We ran HSE06 ΔSCF on r2SCAN geometries on a metal with a share of the trapped electrons at an O vacancy (charge 0) in gallium zinc oxide (amorphous, 1 Ga per 1 Zn) (remark: not checked against measurements; a learned potential made the glass; some sites include a lasting rearrangement of the glass) and found that its average Ga 2p chemical shift at 38 gallium sites from the mean gallium binding energy in the defect-free film is -0.34 eV, its lowest Ga 2p binding energy shift among 38 Ga sites with respect to the Ga average in the defect-free film is -1.07 eV, its maximum ΔE_B(Ga 2p) over 38 Ga-occupied sites, referenced to the mean for Ga in the defect-free film is 0.16 eV, its intersite spread in the chemical shift of the Ga 2p photoelectron binding energy (1σ, restricted to the 38 sites where that atom is Ga) is 0.28 eV, its average Zn 2p chemical shift at 21 zinc sites from the mean zinc binding energy in the defect-free film is 0.10 eV and its lowest Zn 2p binding energy shift among 21 Zn sites with respect to the Zn average in the defect-free film is -0.50 eV.

We ran PBEsol ΔSCF on r2SCAN geometries on the nitrogen–copper complex (N_As–Cu_Ga) in GaAs (gallium monoarsenide) (charge -2, atom: Ga with 1 N at 1.99 Å and 3 As at 2.52 Å, 2.0 Å from the defect) (remark: such values missed their lab check, which had only other elements; one k-point can split like atoms by about 0.3 eV) and found that its Ga 2p core-level shift relative to the perfect crystal is -0.30 eV.

When a Ga atom (with a share of the trapped electrons; neighbours O at 1.85, 1.88 and 1.90 Å; nearest metal Ga at 2.45 Å; 1.61 Å from the defect) at an O vacancy (charge 0; the missing O was bonded to 2 Ga and 1 Zn; nearest metals Ga at 1.6 Å, Ga at 1.6 Å, Zn at 2.3 Å, Ga at 2.9 Å and Ga at 3.2 Å) in amorphous Ga-Zn oxide (Ga:Zn = 5:1) is calculated with HSE06 ΔSCF on r2SCAN geometries (remark: not checked against measurements; a learned potential made the glass), the Ga 2p BE shift vs. mean Ga BE of the defect-free film is -0.56 eV.

When a Ga atom (bonded to 4 O at 1.79 to 1.88 Å; 3.1 Å from the defect's centre; 0.3 Å into the amorphous InGaZnO4 from the interface) at an O vacancy with added H (charge +3; 2.1 Å into the amorphous InGaZnO4 from the interface) in a stack of a-Al₂O₃/a-InGaZnO₄ stack is calculated with HSE06 ΔSCF (remark: atoms' shifts narrowly missed their lab check; one small model of the interface; includes a wider rearrangement of the stack; an unsure alignment; atoms move off their sites; the passivant doesn't stay bonded at the defect), the ΔE_B(Ga 2p) relative to the same atom in the defect-free system is 0.65 eV.

We ran r2SCAN ΔSCF on a Ga atom (neighbours O at 1.82, 1.86 and 2.01 Å; H at 1.52 Å; nearest metal Ga at 2.97 Å; 1.52 Å from the defect) at interstitial H (charge -1; as H on metal; nearest metals Ga at 1.5 Å, Ga at 2.2 Å, Ga at 2.6 Å, Ga at 3.2 Å and Ga at 3.3 Å) in indium gallium oxide (amorphous, 1 In per 5 Ga) (remark: not checked against measurements; a learned potential made the glass; usually not the lowest form at this charge; without the cell's charged background, about 0.2 eV higher per unit of positive charge) and found that its Ga 2p BE shift vs. mean Ga BE of the defect-free film is -0.56 eV.

We ran LAK ΔSCF on r2SCAN geometries on a Ga atom (with a share of the trapped electrons; neighbours O at 1.89, 1.90 and 2.06 Å; nearest metal Zn at 2.42 Å; 3.33 Å from the defect) at interstitial H (charge -1; as a hydroxyl; nearest metals Ga at 2.4 Å, Zn at 2.4 Å, Zn at 2.8 Å, Zn at 3.0 Å and Zn at 3.1 Å) in gallium zinc oxide (amorphous, 1 Ga per 5 Zn) (remark: not checked against measurements; a learned potential made the glass; metals trap two of the electrons, and in HSE06 such forms are almost never as stable as charge +1; includes a lasting rearrangement of the glass; without the cell's charged background, about 0.2 eV higher per unit of positive charge) and found that its Ga 2p BE shift vs. mean Ga BE of the defect-free film is -0.42 eV.

When a Ga atom (with a share of the trapped electrons; neighbours O at 1.90, 1.94 and 1.96 Å; nearest metal In at 2.65 Å; 4.07 Å from the defect) at interstitial H (charge -1; as a hydroxyl; nearest metals Ga at 2.3 Å, Ga at 2.4 Å, In at 2.7 Å, In at 2.8 Å and In at 3.0 Å) in amorphous mixed oxide of indium, gallium and zinc in the atomic proportions 2:3:1 is calculated with r2SCAN ΔSCF (remark: not checked against measurements; a learned potential made the glass; metals trap two of the electrons, and in HSE06 such forms are almost never as stable as charge +1; includes a lasting rearrangement of the glass; without the cell's charged background, about 0.2 eV higher per unit of positive charge), the Ga 2p BE shift vs. mean Ga BE of the defect-free film is -0.34 eV.

When a Ga atom (with a share of the trapped electrons; neighbours O at 1.92, 1.92 and 1.99 Å; nearest metal Zn at 2.44 Å; 1.73 Å from the defect) at an O vacancy holding one H (charge -1; as H on metal; the missing O was bonded to 2 In and 1 Ga; nearest metals Zn at 1.6 Å, Ga at 1.7 Å, In at 2.3 Å, In at 2.5 Å and In at 3.7 Å) in amorphous mixed oxide of indium, gallium and zinc in the atomic proportions 1:2:1 is calculated with r2SCAN ΔSCF (remark: not checked against measurements; a learned potential made the glass; metals trap two of the electrons, and in HSE06 such forms are almost never as stable as charge +1; without the cell's charged background, about 0.2 eV higher per unit of positive charge), the Ga 2p BE shift vs. mean Ga BE of the defect-free film is -0.68 eV.

We ran LAK ΔSCF on r2SCAN geometries on a Ga atom (with a share of the trapped electrons; neighbours O at 1.87, 1.99, 2.02 and 2.02 Å; nearest metal In at 2.96 Å; 1.79 Å from the defect) at an O vacancy (charge 0; the missing O was bonded to 3 In and 1 Ga; nearest metals Ga at 1.8 Å, In at 2.0 Å, In at 2.0 Å, In at 2.8 Å and In at 3.6 Å) in indium gallium oxide (amorphous, 1 In per 2 Ga) (remark: not checked against measurements; a learned potential made the glass) and found that its Ga 2p BE shift vs. mean Ga BE of the defect-free film is -0.06 eV.

We ran HSE06 ΔSCF on r2SCAN geometries on a Ga atom (with a share of the trapped electrons; neighbours O at 1.87, 1.87 and 1.93 Å; nearest metal In at 2.65 Å; 3.41 Å from the defect) at interstitial H (charge -1; as a hydroxyl; nearest metals Ga at 2.4 Å, In at 2.5 Å, In at 2.6 Å, Ga at 2.9 Å and In at 3.1 Å) in amorphous In-Ga-Zn oxide (In:Ga:Zn = 3:1:1) (remark: not checked against measurements; a learned potential made the glass; it may ionize in a larger cell; metals trap two of the electrons, and in HSE06 such forms are almost never as stable as charge +1; includes a lasting rearrangement of the glass; without the cell's charged background, about 0.2 eV higher per unit of positive charge) and found that its Ga 2p BE shift vs. mean Ga BE of the defect-free film is -0.77 eV.

When a Ga atom (neighbours O at 1.88, 1.91, 1.96 and 2.21 Å; H at 1.56 Å; nearest metal Ga at 2.79 Å; 1.56 Å from the defect) at interstitial H (charge -1; as H on metal; nearest metals Ga at 1.6 Å, In at 2.1 Å, Ga at 3.0 Å, Ga at 3.1 Å and Ga at 3.4 Å) in amorphous In-Ga oxide (In:Ga = 2:1) is calculated with r2SCAN ΔSCF (remark: not checked against measurements; a learned potential made the glass; usually not the lowest form at this charge; without the cell's charged background, about 0.2 eV higher per unit of positive charge), the Ga 2p BE shift vs. mean Ga BE of the defect-free film is -0.61 eV.

We ran HSE06 ΔSCF on r2SCAN geometries on a Ga atom (with a share of the trapped electrons; neighbours O at 1.91, 1.98 and 2.02 Å; nearest metal Ga at 2.65 Å; 1.55 Å from the defect) at an O vacancy holding one H (charge -1; as H on metal; the missing O was bonded to 2 Ga and 1 Zn; nearest metals Ga at 1.5 Å, Ga at 1.5 Å, Zn at 2.1 Å, Zn at 3.5 Å and Zn at 3.6 Å) in amorphous mixed oxide of indium, gallium and zinc in the atomic proportions 1:4:1 (remark: not checked against measurements; a learned potential made the glass; metals trap two of the electrons, and in HSE06 such forms are almost never as stable as charge +1; without the cell's charged background, about 0.2 eV higher per unit of positive charge) and found that its Ga 2p BE shift vs. mean Ga BE of the defect-free film is -0.58 eV.